DFT results

PBE gives Ir1 O4 Rh1 (Cmmm) a cell parameter a of 6.388 Å, a b-axis lattice constant of 6.445 Å, a cell parameter along the c axis of 3.152 Å, a density of 9.192 g/cc, an average nearest-neighbor distance ⟨d_NN⟩ of 1.972 Å and a smallest first-neighbour distance of iridium of 1.952 Å. PBEsol predicts that Ge3 Si5 (P4̄3m) has a cell parameter a of 5.527 Å, a density of 3.525 g/cc, an average nearest-neighbor distance ⟨d_NN⟩ of 2.380 Å, a smallest first-neighbour distance of germanium of 2.402 Å and a longest Ge bond length in the first coordination shell of 2.402 Å.